HSE06 on r2SCAN+rVV10 geometries predicts that an unsupported 6-cation-layer Hf0.5Zr0.5O2 (001) slab cleaved from the monoclinic P21/c phase (Hf and Zr in alternate planes, with 4 H2O taken up on each face per 27 Å² cell) (remark: not checked against measurements; some molecules are loosely bound and turn easily; sensitive to the arrangement of H) has an absolute vacuum-level difference between the two surfaces of 0.17 eV and an IE shift vs. bare film (from bulk E_v, avg. of both faces) of -0.87 eV.